PBEsol on HSE06 geometries gives Hf-site Ta complexed with a N interstitial (Ta_Hf–N_i) in monoclinic hafnium(IV) oxide (charge +1, spin 1/2, about C1 symmetry, nucleus: Ta with 7 O at 2.00 to 2.27 Å and 1 N at 2.10 Å, part of the defect, 2.1 Å from the atom with the most spin) (remark: this charge is never the stable one) a ∫(ρ↑ − ρ↓) dV over the atom's Voronoi cell of -0.014 electrons.
PBEsol on HSE06 geometries predicts that Si-site Ag (Ag_Si) in 4H-carborundum in P6_3mc (4H polytype, charge +1, spin 1, on the hexagonal site of Si, about C1 symmetry, nucleus: Ag with 4 C at 2.12 to 2.15 Å, part of the defect, 2.14 Å from the atom with the most spin) has a ∫(ρ↑ − ρ↓) dV over the atom's Voronoi cell of 0.296 electrons.
HSE06 gives a substitutional Au impurity complexed with a vanadium interstitial in diamond cubic elemental silicon (charge +2, spin 1, about C2v symmetry, nucleus: Si with 3 Si at 2.35 to 2.39 Å, 1 V at 2.45 Å and 1 Au at 2.48 Å, 2.45 Å from the atom with the most spin, mean of 2 alike) a ∫(ρ↑ − ρ↓) dV over the atom's Voronoi cell of -0.122 electrons, a l = 0 projected spin population in the atom's PAW sphere of -0.011 electrons, a local p-channel spin population (PAW-sphere projection) of -0.067 electrons and an atomic d spin population ρd (PAW sphere) of 0.008 electrons.
PBEsol on HSE06 geometries gives Hf-site Cr (Cr_Hf) in ordered Hf0.5Zr0.5O2 in Pc (polar orthorhombic phase, Hf and Zr in alternate (001) planes, charge -2, spin 2, about C1 symmetry, nucleus: Hf with 7 O at 2.04 to 2.29 Å, 3.69 Å from the atom with the most spin) a ∫(ρ↑ − ρ↓) dV over the atom's Voronoi cell of 0.008 electrons.
HSE06 predicts that La-site Hf complexed with La-site Y (Hf_La–Y_La) in hexagonal lanthanum sesquioxide (charge 0, spin 1/2, about C1 symmetry, nucleus: La with 7 O at 2.34 to 2.67 Å, 6.59 Å from the atom with the most spin) has a ∫(ρ↑ − ρ↓) dV over the atom's Voronoi cell of 0.005 electrons, an atomic d spin population ρd (PAW sphere) of 0.003 electrons and an atomic f spin population ρf (PAW sphere) of 0.001 electrons.
r²SCAN on HSE06 geometries predicts that Al-site Co (Co_Al) in α-aluminum(III) oxide in R-3c (charge -2, spin 1, about C3 symmetry, nucleus: Co with 6 O at 2.04 to 2.18 Å, part of the defect and with the most spin) has a ∫(ρ↑ − ρ↓) dV over the atom's Voronoi cell of 1.861 electrons.
r²SCAN on HSE06 geometries predicts that Cu on Hf's site in HfSiO4 in I41/amd (charge -2, spin 1/2, about C2v symmetry, nucleus: Cu with 4 O at 2.06 to 2.11 Å, part of the defect and with the most spin) has a ∫(ρ↑ − ρ↓) dV over the atom's Voronoi cell of 0.779 electrons.
DD-PBE0 on HSE06 geometries predicts that Li on Ga's site in zinc-blende GaP in F-43m (charge -1, spin 1/2, about C3v symmetry, nucleus: P with 4 Ga at 2.36 to 2.38 Å, 3.75 Å from the atom with the most spin, mean of 3 alike) has a ∫(ρ↑ − ρ↓) dV over the atom's Voronoi cell of 0.047 electrons.
HSE06 gives Hf on Zr's site next to Si on Zr's site in monoclinic ZrO2 in P21/c (charge -1, spin 1/2, about C1 symmetry, nucleus: Hf with 7 O at 2.04 to 2.26 Å, part of the defect, 3.45 Å from the atom with the most spin) a ∫(ρ↑ − ρ↓) dV over the atom's Voronoi cell of 0.009 electrons, a local p-channel spin population (PAW-sphere projection) of 0.001 electrons and an atomic d spin population ρd (PAW sphere) of 0.009 electrons.
DD-PBE0 on HSE06 geometries predicts that Zn on Si's site in zinc-blende SiGe in F-43m (an ordered alloy, charge 0, spin 1, about C3v symmetry, nucleus: Si with 4 Ge at 2.40 to 2.41 Å, 2.4 Å from the atom with the most spin, mean of 6 alike) (remark: probably depends on the cell's size) has a ∫(ρ↑ − ρ↓) dV over the atom's Voronoi cell of 0.032 electrons.
PBEsol on HSE06 geometries gives Si-site Mg complexed with a Li interstitial (Mg_Si–Li_i) in alpha-quartz silicon(IV) oxide in P3_221 (charge +1, spin 1, about C2 symmetry, nucleus: Si with 4 O at 1.59 to 1.68 Å, 1.68 Å from the atom with the most spin, mean of 2 alike) (remark: the ground state is unsure) a ∫(ρ↑ − ρ↓) dV over the atom's Voronoi cell of -0.011 electrons.